* Hf4Te3SH4Br4 (R3m): PET-OMat-S+D3(BJ) (machine-learned potential) bulk modulus K 44 GPa
* In2Al3P4Sb (R3m): DFT-PBEsol bulk modulus K 70 GPa